Calculations on NaGeO(AsO$_4$) in Pna2$_1$ with r2SCAN yield a mean atomic volume of 12.6 Å³ per atom.
With r2SCAN, we obtain for tungsten semicarbide (W$_2$C) in Pnma a mean atomic volume of 12.4 Å³ per atom.
With r2SCAN, we obtain for RbNaBeF$_4$ in P3m1 a mean atomic volume of 14.1 Å³ per atom.
Calculations on Y$_2$GaGe$_2$ in Immm with r2SCAN yield a mean atomic volume of 21.5 Å³ per atom.
With r2SCANh, we obtain for BeClF in Cmc21 a mean atomic volume of 17.2 Å³ per atom.
Calculations on Ru$_3$ZnP$_2$ in P-4m2 with r2SCAN yield a mean atomic volume of 14.2 Å³ per atom.
Calculations on Rb$_2$Ag$_2$HfSe$_4$ in C222 with r2SCAN+rVV10 yield a mean atomic volume of 29.3 Å³ per atom.
Calculations on ThTa$_2$O$_7$ in C2/m with r2SCAN yield a mean atomic volume of 12.5 Å³ per atom.
With PBE, we obtain for ZrBe in Cmcm a mean atomic volume of 16.1 Å³ per atom.
Calculations on MnV$_2$O$_5$ in Cmcm with r2SCAN yield a mean atomic volume of 13.0 Å³ per atom.
With r2SCAN, we obtain for RhSeI in F-43m a mean atomic volume of 27.2 Å³ per atom.
With r2SCAN+U, we obtain for LiFe$_2$VO$_6$ in R3 a mean atomic volume of 10.0 Å³ per atom.
With r2SCAN, we obtain for YOsIr in Imma a mean atomic volume of 17.9 Å³ per atom.
Calculations on Cs$_4$MgI$_6$ in Im-3m with r2SCAN+rVV10 yield a mean atomic volume of 55.7 Å³ per atom.
With r2SCAN, we obtain for Pb$_3$WO$_5$I$_2$ in Cmcm a mean atomic volume of 21.3 Å³ per atom.
Calculations on NiHf$_2$S$_4$ in C2/m with r2SCAN yield a mean atomic volume of 18.0 Å³ per atom.